Computed values

1. rhombohedral La3Rh7Au2 [R-3m]: r²SCAN ωp 2.88 eV, r.m.s. Fermi speed 3.11 ×10⁵ m/s, ρλ 19.8 ×10⁻¹⁶ Ω m², ħω_p,min 2.03 eV, largest principal plasma frequency 3.22 eV, ρ0λ along the best axis 16.0 ×10⁻¹⁶ Ω m²
2. orthorhombic HfBi [Cmcm]: r²SCAN mean imaginary dielectric constant ε₂ due to interband transitions at wavelengths of 800 to 2500 nm 28
3. trigonal CaY2 [P-3m1]: r²SCAN imaginary part of the dielectric constant due to interband transitions at 0.5 eV 60, imaginary part of the dielectric constant due to interband transitions at 0.75 eV 34, imaginary part of the dielectric constant due to interband transitions at 1 eV 29, imaginary part of the dielectric constant due to interband transitions at 1.25 eV 24, imaginary part of the dielectric constant due to interband transitions at 1.5 eV 22, imaginary part of the dielectric constant due to interband transitions at 2 eV 13
4. Ta2AlC [R3m]: r²SCAN free-carrier plasma energy without interband screening 5.05 eV, minimum unscreened ħω_p over polarizations 2.39 eV, lowest-energy plasmon 21.04 eV, opaque-surface solar absorptance α_sol 47 %, visible light transmittance of a 10 nm film 25 %, energy width ΔE of the hyperbolic window 0.00 eV